DFT results

Task: estimate the PBEsol+DMFT result for substitutional Cu on the Cr site (Cu_Cr) in MgCrIn5 [P4/mmm, tetragonal] (1 of 4 replaced).
Answer: maximum dynamically screened moment of a d shell in the paramagnetic state 3.754 Bohr magnetons and largest equal-time local magnetic moment of any d shell 3.934 Bohr magnetons

Q: What does PBEsol+DMFT give for the (110) surface of YCrO4 [I41/amd] (5.0 Å film)?
A: The maximum dynamically screened moment of a d shell in the paramagnetic state is 0.984 Bohr magnetons, the largest equal-time local magnetic moment of any d shell is 1.789 Bohr magnetons and the m*/m_band is 2.924.

Task: estimate the PBEsol+DMFT result for substitutional Al on the Ge site (Al_Ge) (site 2 of 2) in MnFe2Ge3 [Cmmm, orthorhombic] (1 of 18 replaced).
Answer: maximum dynamically screened moment of a d shell in the paramagnetic state 2.285 Bohr magnetons and largest equal-time local magnetic moment of any d shell 2.775 Bohr magnetons

Q: What does PBEsol+DMFT give for the (1 0 1) face of Mn2Pd3 [I4/mmm, tetragonal] (9.0 Å thick layer) (remark: not the ground state)?
A: The maximum dynamically screened moment of a d shell in the paramagnetic state is 4.220 Bohr magnetons and the largest equal-time local magnetic moment of any d shell is 4.274 Bohr magnetons.